Simulation summary

formula & symmetry & observed & functional & static dielectric constant \\
\hline
BaC$_6$Te & R3c, #161 & - & r2SCAN & 18.2 \\
baddeleyite-type tantalum oxide nitride & - & - & r2SCANh & 24.0 \\
LaScNb$_6$O$_{12}$ & P$\bar{3}$1m, #162 & - & r2SCANh & 14.1 \\
GaAlF6 & R-3 & - & r2SCAN & 5.4 \\
CaTa$_3$ON$_5$ & P1, #1 & - & HSE06 & 40.5 \\
NaBiFeTaO$_6$ & R3, #146 & - & r2SCAN+U, with HSE06's ε∞ & 32.3 \\
LiMg$_2$BTe$_4$ & I$\bar{4}$2m, #121 & - & B3LYP & 8.0 \\
altaite (lead monotelluride) & - & static permittivity = 400 (300 K, paraelectric; small-field value at 77 K about twice as large) & r2SCAN+rVV10 & 309.5 \\
CaMgCd$_2$O$_4$ & Pmn2$_1$, #31 & - & r2SCAN & 8.0 \\
Hg$_8$Mo$_3$O$_{13}$ & P$\bar{1}$, #2 & - & r2SCAN+rVV10 & 16.1 \\
CsErO$_2$ & I$\bar{4}$2d, #122 & - & PBE0 & 10.1 \\
Sc$_2$Si$_4$O$_{11}$ & C2, #5 & - & r2SCAN & 8.5 \\
NiV2O6 & P21/c & - & r2SCAN, with HSE06's ε∞ & 24.9 \\
NaScTi$_2$O$_6$ & P2$_1$/m, #11 & - & PBE0 & 16.2 \\
graftonite iron(II) orthophosphate & P2$_1$/c, #14 & - & r2SCAN+U, with HSE06's ε∞ & 10.5 \\
MnTi$_2$O$_6$ & Pnnm, #58 & - & r2SCAN, with HSE06's ε∞ & 81.6 \\
Ge$_3$SiS$_8$ & Cc, #9 & - & r2SCAN+rVV10 & 6.2 \\
MgSb$_2$S$_4$ & R$\bar{3}$m, #166 & - & r2SCAN+rVV10 & 69.0 \\
FeB$_2$O$_4$ & I$\bar{4}$2d, #122 & - & r2SCAN+U, with HSE06's ε∞ & 8.3 \\
Na$_2$NiTiO$_4$ & P2/c, #13 & - & r2SCAN+U, with HSE06's ε∞ & 17.6 \\
Ba3Zn7O10 & Pmmm & - & r2SCAN & 28.2 \\
AcAlN2 & P212121 & - & r2SCAN & 20.6 \\
FeV$_3$O$_8$ & P1, #1 & - & r2SCAN+U, with HSE06's ε∞ & 39.6 \\
CaCdF4 & I41/amd & - & r2SCAN & 7.6 \\